Simulation summary

PBE gives Cd substituting for Sb in a sheet of ScGe2SbSe5 (1 in 4) (remark: doubtful) a work function of 6.27 eV.

PBE predicts that AlCuCo in F-43m, cubic (remark: doubtful: it includes the strain energy of another functional's geometry) has a formation enthalpy of 0.30 eV per atom.

PBEsol gives a molybdenum atom occupying a tungsten lattice site in tetragonal tungsten disilicide in I4/mmm, tetragonal (doped at 1 in 9, biaxially strained by -0.5% in the (001) plane) a ΔE_sub of -0.49 eV.

PBEsol predicts that the (100) surface plane of Cd2SSe in Pmn21, orthorhombic (d_slab = 8.4 Å) has an electron affinity (EA) of 4.34 eV.

r2SCAN+rVV10 gives HfZrSn2S4Se4 in C2/m a bulk modulus of 33 GPa.

PW91 gives the (11-20) surface of HgZn2SeTe2 in P3m1 (8.6 Å film) a valence band maximum below the vacuum level of 5.23 eV.

PBE gives the (10-10) surface plane of Sn2AgAu in P-3m1, trigonal (d_slab = 7.4 Å) (remark: doubtful: it includes the strain energy of another functional's geometry) a surface energy γ of 0.67 J/m2.

r2SCAN+rVV10 gives Mo8V2Ge3Si3 in C2, monoclinic an electronic density of states near the Fermi level (within about 0.4 eV) of 0.592 states/eV per atom.

r2SCAN gives the (010) surface plane of WNb in Cmmm, orthorhombic (d_slab = 6.7 Å) an electronic density of states near the Fermi level (within about 0.2 eV) of 0.893 states/eV per atom.

LDA predicts that a (100) film of CoLaSi (thickness ≈ 8 Å, indices referred to the ordered cell) has a work function of 3.26 eV.

PBE gives the (11-20) surface plane of ZnHgS2 in R3m, rhombohedral (d_slab = 7.9 Å) a calculated Eg^dir of 1.658 eV.

PBE gives Be4SiGe3As4P4 in Cm a crystallographic density Dx of 3.885 g/cm³, an average nearest-neighbor distance of 2.256 Å, a cell length a of 13.02 Å, a b of 7.533 Å, a c lattice constant of 7.515 Å and a lattice angle β of the conventional cell of 125.1 °.

LDA predicts that the (010) surface of Na6ZnSn2 in C2/m (10.9 Å film) has an electronic density of states near the Fermi level (within about 0.2 eV) of 0.179 states/eV per atom.

PBEsol predicts that Cd substituting for In (next to 1 P and 3 Sb) in In2PSb in R3m (1 in 14) has an electronic density of states near the Fermi level (within about 0.4 eV) of 0.133 states/eV per atom.

PBEsol predicts that GaInP2 in Pmn21, orthorhombic has a crystallographic density Dx of 4.528 g/cm³, an average nearest-neighbor distance of 2.396 Å, a cell length a of 3.989 Å, a b of 8.020 Å, a c lattice constant of 5.650 Å and a mean bond length at the Ga site for 4-fold coordination of 2.375 Å.

PBEsol predicts that a zirconium atom occupying a titanium lattice site in gamma-titanium aluminide (with 12.5% zirconium) has a cell length a of 2.822 Å, a c lattice constant of 4.059 Å, an average bond length at the dopant site (12 nearest neighbors) of 2.871 Å and an atomic volume change ΔΩ/Ω0 of 2.476 %.

HSE06@PBE predicts that a sulfur atom occupying a tellurium lattice site (site 5 of 7) in GeBi2Sb2Te7 in P3m1, trigonal (1/21 substitution) has a calculated largest eigenvalue gap in the neighborhood of the Fermi level of 0.401 eV and a calculated energy gap between occupied and unoccupied states of 0.401 eV.

PBEsol+D3 predicts that a selenium atom occupying a sulfur lattice site in beta-gallium(II) sulfide in P63/mmc, hexagonal (1/16 substitution) has a calculated largest eigenvalue gap in the neighborhood of the Fermi level of 1.317 eV and a calculated energy gap between occupied and unoccupied states of 1.317 eV. Experimentally, undoped GaS (P63/mmc) has a band gap of 2.5 eV.

HSE06@PBE predicts that a sheet of BiSbSeTe2 in R3m, rhombohedral (1-layer) has a calculated E_gap of 1.42 eV.

PBE gives the (100) surface plane of lanthanum aluminate in I4/mcm, tetragonal (d_slab = 8.1 Å) an average nearest-neighbor distance of 1.976 Å, a slab thickness between the outermost nuclei of 7.393 Å and a smallest interatomic separation of 1.829 Å.

PET-OMAD-S (machine-learned potential) predicts that the (110) surface plane of Sn3Cu2Au in C2/m, monoclinic (d_slab = 4.1 Å) has a surface energy γ of 0.80 J/m2.

HSE06@PBE gives the (110) surface plane of indium disilicate in C2/m, monoclinic (d_slab = 10.4 Å) a calculated E_gap of 4.09 eV.

r2SCAN predicts that the (100) surface plane of HgCdS2 in Pca21, orthorhombic (d_slab = 10.8 Å) has a calculated Eg^dir of 1.449 eV.

PBE gives the (010) surface of Ca2AgSi in Amm2 (7.8 Å film) a surface energy γ of 0.70 J/m2.

HSE06 gives neutral indium on the gallium site in CuPt-ordered GaInAs2 in R3m, rhombohedral (28 atoms per supercell) a calculated largest eigenvalue gap in the neighborhood of the Fermi level of 0.707 eV and a calculated energy gap between occupied and unoccupied states of 0.707 eV. When undoped Ga0.5In0.5As (alloy, F-43m) is measured, the band gap is 0.81 eV.

LDA gives the (100) surface plane of bismuth oxytelluride in I4/mmm, tetragonal (d_slab = 7.9 Å) a valence band maximum below the vacuum level of 4.45 eV.

HSE06@PBE gives the (110) surface plane of rock-salt sodium chloride (d_slab = 15.8 Å) a calculated E_gap of 5.69 eV. As measured, bulk NaCl (Fm-3m) has a band gap of 8.6 eV (298 K).

SCC-DFTB (tight binding) gives the (0001) surface plane of 4H hexagonal silver (d_slab = 4.7 Å) a surface energy γ of 1.04 J/m2. When Ag (Fm-3m) is measured, the mean surface energy is 1.13 J/m² (solid-vapor).

PBE+D3(BJ) gives a lead atom occupying an indium lattice site (next to 1 In and 3 Te) in GaIn3Te2Se2 in P3m1, trigonal (1/12 substitution) a ΔE_sub of 1.04 eV.

PBE+D3(BJ) predicts that a neutral oxygen interstitial defect in W3TaS4Se4 in P3m1, trigonal (36 atoms per supercell) has a maximum host-atom displacement Δr_max of 1.366 Å.

PBEsol predicts that the (010) surface plane of GaInSb2 in Cm, monoclinic (d_slab = 8.7 Å) has a work function of 4.34 eV.

PBE gives Si4CGe3 in Amm2, orthorhombic an electronic density of states near the Fermi level (within about 0.4 eV) of 0.136 states/eV per atom.